Computed values

SrSnCl4 (space group I-4m2) by r²SCAN+rVV10 → electron density of states mass 1.4 m_e, effective density of conduction states at 300 K 4.2e+19 per cm³, distance to the next conduction band 0.00 eV, hole mass 0.33 m_e, hole density of states mass 1.1 m_e, effective density of valence states at 300 K 3.1e+19 per cm³
CaYInBr6 (space group P-31c) by r²SCAN+rVV10 → electron density of states mass 2.7 m_e, effective density of conduction states at 300 K 1.1e+20 per cm³, distance to the next conduction band 0.00 eV, hole mass 0.80 m_e, hole density of states mass 0.76 m_e, effective density of valence states at 300 K 1.7e+19 per cm³
Ba2BiScS5 (space group Cmc21) by r²SCAN+rVV10 → electron density of states mass 2.4 m_e, effective density of conduction states at 300 K 9.5e+19 per cm³, distance to the next conduction band 0.18 eV, hole mass 0.74 m_e, hole density of states mass 1.6 m_e, effective density of valence states at 300 K 5e+19 per cm³
Ca2AsH (space group P4/nmm) by r2SCAN → electron density of states mass 0.97 m_e, effective density of conduction states at 300 K 2.4e+19 per cm³, distance to the next conduction band 0.00 eV, hole mass 0.57 m_e, hole density of states mass 1.3 m_e, effective density of valence states at 300 K 3.5e+19 per cm³
Tl3UNp2S6 (space group C2/m) by r²SCAN+rVV10 → electron density of states mass 3.3 m_e, effective density of conduction states at 300 K 1.5e+20 per cm³, distance to the next conduction band of its spin 0.00 eV, distance to the conduction bottom of the other spin 0.26 eV, hole mass 1.9 m_e, hole density of states mass 3.7 m_e
perovskite CoInO3 (space group Pnma) by r²SCAN+U → electron density of states mass 3.5 m_e, effective density of conduction states at 300 K 1.6e+20 per cm³, distance to the next conduction band 0.00 eV, hole mass 2.6 m_e, hole density of states mass 4.4 m_e, effective density of valence states at 300 K 2.3e+20 per cm³
K3B3O4(OH)4·2H2O (space group Cmc21) by r2SCAN → electron density of states mass 0.61 m_e, effective density of conduction states at 300 K 1.2e+19 per cm³, distance to the next conduction band 1.42 eV, hole mass 20 m_e, hole density of states mass 14 m_e, effective density of valence states at 300 K 1.3e+21 per cm³
RbTlPdCl4 (space group Pmmm) by r²SCAN+rVV10 → electron density of states mass 1.5 m_e, effective density of conduction states at 300 K 4.8e+19 per cm³, distance to the next conduction band 3.21 eV, hole mass 2.0 m_e, hole density of states mass 1.8 m_e, effective density of valence states at 300 K 6.3e+19 per cm³
BaAg2SiTe3S (space group Cm) by r²SCAN+rVV10 → electron density of states mass 0.48 m_e, effective density of conduction states at 300 K 8.2e+18 per cm³, distance to the next conduction band 1.42 eV, hole mass 0.43 m_e, hole density of states mass 0.42 m_e, effective density of valence states at 300 K 6.9e+18 per cm³
AgCuF4 (space group I4/mcm) by r2SCAN → electron density of states mass 4.2 m_e, effective density of conduction states at 300 K 2.1e+20 per cm³, distance to the next conduction band 0.00 eV, hole mass 4.2 m_e, hole density of states mass 6.8 m_e, effective density of valence states at 300 K 4.4e+20 per cm³
Fr2CuMnS4 (space group Fddd) by r²SCAN+rVV10 → electron density of states mass 1.0 m_e, effective density of conduction states at 300 K 2.6e+19 per cm³, distance to the next conduction band of its spin 0.00 eV, distance to the conduction bottom of the other spin 0.95 eV, hole mass 0.96 m_e, hole density of states mass 2.9 m_e
Rb7NaZn2O6 (space group P-1) by r2SCAN → electron density of states mass 0.39 m_e, effective density of conduction states at 300 K 6.2e+18 per cm³, distance to the next conduction band 1.42 eV, hole mass 27 m_e, hole density of states mass 20 m_e, effective density of valence states at 300 K 2.3e+21 per cm³
PaIBr6 (space group C2/m) by r²SCAN+rVV10 → electron density of states mass 5.4 m_e, effective density of conduction states at 300 K 3.2e+20 per cm³, distance to the next conduction band 0.13 eV, hole mass 4.8 m_e, hole density of states mass 7.8 m_e, effective density of valence states at 300 K 5.5e+20 per cm³
LiGaSiO4 (space group R3) by r2SCAN → electron density of states mass 0.49 m_e, effective density of conduction states at 300 K 8.6e+18 per cm³, distance to the next conduction band 2.17 eV, hole mass 8.8 m_e, hole density of states mass 9.6 m_e, effective density of valence states at 300 K 7.5e+20 per cm³
ScInTeO6 (space group P312) by r2SCAN → electron density of states mass 0.44 m_e, effective density of conduction states at 300 K 7.3e+18 per cm³, distance to the next conduction band 1.79 eV, hole mass 4.9 m_e, hole density of states mass 15 m_e, effective density of valence states at 300 K 1.4e+21 per cm³
Ca2Ga2O2Se3 (space group P-3m1) by r²SCAN+rVV10 → electron density of states mass 0.25 m_e, effective density of conduction states at 300 K 3.1e+18 per cm³, distance to the next conduction band 0.45 eV, hole mass 1.2 m_e, hole density of states mass 2.8 m_e, effective density of valence states at 300 K 1.2e+20 per cm³
CaGeF (space group R-3m) by r2SCAN → electron density of states mass 1.7 m_e, effective density of conduction states at 300 K 5.5e+19 per cm³, distance to the next conduction band 0.67 eV, hole mass 1.1 m_e, hole density of states mass 3.4 m_e, effective density of valence states at 300 K 1.5e+20 per cm³
ZnICl (space group Cmmm) by r²SCAN+rVV10 → electron density of states mass 0.34 m_e, effective density of conduction states at 300 K 4.9e+18 per cm³, distance to the next conduction band 0.75 eV, hole mass 1.7 m_e, hole density of states mass 3.9 m_e, effective density of valence states at 300 K 1.9e+20 per cm³
K2CeSi6O15 (space group C2/c) by r2SCAN → electron density of states mass 37 m_e, effective density of conduction states at 300 K 5.6e+21 per cm³, distance to the next conduction band 0.00 eV, hole mass 9.5 m_e, hole density of states mass 13 m_e, effective density of valence states at 300 K 1.2e+21 per cm³
Rb2ZrSeS2 (space group Cmcm) by r²SCAN+rVV10 → electron density of states mass 1.4 m_e, effective density of conduction states at 300 K 4.3e+19 per cm³, distance to the next conduction band 0.98 eV, hole mass 0.92 m_e, hole density of states mass 1.5 m_e, effective density of valence states at 300 K 4.4e+19 per cm³
LiPb2B5O10 (space group P21/m) by r2SCAN → electron density of states mass 0.73 m_e, effective density of conduction states at 300 K 1.6e+19 per cm³, distance to the next conduction band 0.39 eV, hole mass 2.4 m_e, hole density of states mass 2.6 m_e, effective density of valence states at 300 K 1.1e+20 per cm³
Zn2FeWO6 (space group P21/c) by r²SCAN+U → electron density of states mass 1.8 m_e, effective density of conduction states at 300 K 6e+19 per cm³, distance to the next conduction band of its spin 0.00 eV, hole mass 25 m_e, hole density of states mass 15 m_e, effective density of valence states at 300 K 1.4e+21 per cm³
RbLuNiS3 (space group P21/m) by r²SCAN+rVV10 → electron density of states mass 2.4 m_e, effective density of conduction states at 300 K 9.6e+19 per cm³, distance to the next conduction band of its spin 0.21 eV, hole mass 1.1 m_e, hole density of states mass 2.2 m_e, effective density of valence states at 300 K 8.3e+19 per cm³
CaAl2TeO6 (space group C2/c) by r2SCAN → electron density of states mass 4.9 m_e, effective density of conduction states at 300 K 2.7e+20 per cm³, distance to the next conduction band 0.36 eV, hole mass 3.3 m_e, hole density of states mass 5.0 m_e, effective density of valence states at 300 K 2.8e+20 per cm³